crystal; symmetry; case; observed; method; remark; result
1T-VCl2; P-3m1; -; -; HSE; -; computed band gap Eg 4.33 eV
CsCl-type ScCo(110) slab; -; -; -; r²SCAN; -; work function 4.19 eV
Na3Ti2Si2O8(PO4); Cc; -; -; the Bethe-Salpeter equation (on r2SCAN's bands); -; "Eb^BSE (lowest singlet exciton) 1.485 eV; singlet–triplet exchange splitting of the lowest exciton 189.4 meV; first bright exciton's oscillator strength in its most strongly absorbed polarisation 0.5 per nm³; total oscillator strength of the lowest bright exciton 0.176 per nm³; energy of the first non-dark singlet exciton relative to the lowest singlet 120 meV; energy of the first bright exciton relative to the lowest singlet 469 meV"
ordered Cd0.6Zn0.4Te0.2Se0.8; C2; -; -; r2SCAN+rVV10; -; "shear elastic modulus 19 GPa; tensile modulus 51 GPa"
SiSe (silicon monoselenide); Pnma; -; -; r2SCAN+rVV10; -; "shear elastic modulus 18 GPa; tensile modulus 42 GPa"
ordered Mg0.4Zn0.6Te; C2; -; -; DD-r2SCANH with spin-orbit coupling; -; DD-r²SCANH direct–fundamental gap difference Eg,dir − Eg 0.00 eV
Ba2CdSe3(101) slab; Pnma; -; -; r2SCAN+rVV10; -; surface energy per unit area 0.60 J m⁻²
Mg2ZnO3; P-3m1; temperature: 300; -; HSE; -; c-axis κl at T = 300 K obtained by solving the BTE at the HSE06 level 8.75 W/(m·K)
NiMnIn2O6; P21/c; -; -; r2SCAN+rVV10; -; "calculated density 7.12 g/cm^3; decomposition energy ΔEd (compound minus competing phases) 41 meV per atom; atomisation energy per atom 4.89 eV/atom"
RuAsTe; P21/c; -; -; r2SCAN+rVV10; -; bulk modulus B0 137 GPa
MgVO3; Cmcm; -; -; r2SCAN+DMFT at 600 K with no U on the anions; -; reflectance at a wavelength of 633 nm from dynamical mean-field theory 11 %
Ca3Cu2O5; Immm; -; -; r2SCAN+U; -; "calculated density 4.48 g/cm^3; decomposition energy ΔEd (compound minus competing phases) 6 meV per atom"
V2BC; Cmcm; -; -; r2SCAN, harmonic; -; "r2SCAN-calculated lowest optical vibrational frequency at Γ (minus sign for imaginary modes) 180 1/cm; largest vibrational wavenumber at the Brillouin-zone centre (r2SCAN, LO shift omitted) 825 1/cm; r2SCAN minimum phonon frequency ω_min over cell-doubling modes (< 0 if imaginary) 104 1/cm; r2SCAN most negative phonon frequency (0 if no imaginary modes) 0 1/cm; maximum phonon wavenumber at the r2SCAN level 840 1/cm; r²SCAN mean phonon frequency 449 1/cm"
2H-gallium(II) sulfide; -; -; formation enthalpy -209.3 kJ/mol (298 K); optB86b-vdW; -; formation enthalpy -0.68 eV/atom
GaAl2As3; Cc; -; -; r²SCAN; -; "calculated density 4.22 g/cm^3; decomposition energy ΔEd (compound minus competing phases) 3 meV per atom; atomisation energy per atom 3.67 eV/atom"
N2O (laughing gas); Pnma; -; -; HSE; -; computed direct gap Eg^dir 7.63 eV
melilite-type Ba2CoSi2O7; -; -; -; r2SCAN+U; -; computed direct gap Eg^dir 3.94 eV
ordered AgIn0.5Al0.5O2; P-3m1; -; -; r²SCAN; -; bulk modulus B0 145 GPa
chalcopyrite zinc tin phosphide; -; -; band gap 1.45 eV (298 K); DD-r2SCANH with spin-orbit coupling; -; computed band gap Eg 1.70 eV
SmAlH6; R-3m; -; -; G0W0@r2SCAN; 4f levels left out; computed Eg^dir (G0W0, no excitonic effects) 4.57 eV
pyrochlore Y2Ti2O7; Fd-3m; -; -; HSE; -; "computed direct gap Eg^dir 4.53 eV; computed band gap in the presence of spin-orbit coupling 4.51 eV"
Hf2ZrN2; R-3m; -; -; Eliashberg theory (on r2SCAN's linear response, with PBEsol's spin-orbit correction); -; "Sommerfeld constant from r2SCAN with any spin-orbit coupling correction included 4.06 mJ/(mol K²); r2SCAN superconducting critical temperature from the anisotropic Eliashberg equations with any spin–orbit coupling (SOC) correction applied 0.1 K; electron-phonon mass enhancement parameter λ 0.34; superconducting transition temperature from isotropic Eliashberg theory 0.1 K; London magnetic penetration depth of the defect-free crystal (r2SCAN plus any SOC correction) 69 nm; ξ_clean (r²SCAN, incl. spin-orbit coupling correction, if any) 4595 nm"
KAlSb4; Pnma; -; -; r²SCAN; -; net magnetization 0.00 μB/atom
CsNd3Se4; P63/mmc; -; -; r2SCAN+rVV10; -; "lowest plasma energy Ep over electric-field directions 1.05 eV; second-largest principal plasma energy ħω_p as a fraction of the largest 1; flat-surface solar absorptance 54 %; visible light transmittance of a film 10 nm thick 91 %; plasmonic figure of merit −ε′/ε″ at 633 nm 0.00; reflectivity at 633 nm 23 %"
AgZn3GaS5; P1; -; -; r²SCAN; -; r2SCAN-BTE phonon thermal conductivity at 300 K, maximised over all directions 5.37 W/(m·K)
AgInSnSe4(110) slab; I-4; -; -; r2SCAN+rVV10; -; surface energy per unit area 0.59 J m⁻²
eta carbide (Fe2C); -; -; Fe2C (ε): saturation moment per atom 1.15 μB; optB88-vdW; -; "largest atom-resolved magnetic moment 1.54 Bohr magnetons; magnetisation μ0M 1.30 T; spin polarization ratio at the Fermi energy (absolute value) 54 %; E(lowest non-FM order) − E(FM) 83 meV per magnetic atom"
ordered Hf0.5Zr0.5Ge2; Amm2; -; -; r²SCAN; -; "shear elastic modulus 78 GPa; tensile modulus 191 GPa"
Mg5VO6; C2/m; temperature: 300; -; Boltzmann equation in r2SCAN; -; r2SCAN average phonon linewidth-to-frequency ratio at 300 K 0.7 %
Ca2RhPtP2; Pmc21; -; -; the Boltzmann equation for a metal (on r2SCAN's electron-phonon coupling, with PBEsol's spin-orbit correction); -; "conduction-electron mean free path at 300 K calculated with r2SCAN plus any correction for spin-orbit interaction 2.1 nm; resistivity due to electron-phonon scattering at 300 K 113.51 μΩ·cm; 300 K resistivity of 8-nm-wide square nanowires from r2SCAN, corrected for spin-orbit interaction where applicable 82.5 μΩ·cm; τ_Drude (300 K, r2SCAN, SOC-corrected where applicable) 6.7 fs; r2SCAN electrical resistivity anisotropy ratio (max/min, including any SOC correction) 2.81; minimum over directions of the phonon-limited resistivity ρ at 300 K (r2SCAN, with SOC correction if any) 71.56 μΩ·cm"
ordered MgTe0.5S0.5; R3m; -; -; r2SCAN+rVV10; -; "shear elastic modulus 16 GPa; tensile modulus 44 GPa"
GeTe2 (germanium ditelluride); I-42d; -; GeTe2 (amorphous): optical gap 0.85 eV (film, as-deposited by vacuum evaporation, Tauc plot); HSE06+D3; -; "computed direct gap Eg^dir 1.00 eV; computed band gap in the presence of spin-orbit coupling 0.10 eV; calculated density 5.86 g/cm^3; decomposition energy ΔEd (compound minus competing phases) 53 meV per atom"